DFT results

Crystal & System & Method & Remark & Mo 3d5/2 core-level binding energy relative to EF (calibrated against one experimental peak) [eV] & Mo 3d5/2 binding energy shift relative to the substrate peak [eV] & Initial-state part of BE(Mo 3d5/2) − BE(substrate Mo 3d5/2) [eV] & ΔBE_final(Mo 3d5/2) vs. substrate peak [eV] \\
\hline
uncovered (110) face of molybdenum & surface Mo atom (bonded to 10 Mo, and to N of the adsorbate; 0.1 Å above the adsorbate-free surface's top heavy atom) beside intact adsorbed NEt3, adsorbed at an areal density of 0.89/nm² & r2SCAN ΔSCF on r2SCAN+rVV10 geometries & its lab check passed, but had no case like this & 227.80 & -0.10 & 0.07 & -0.17 \\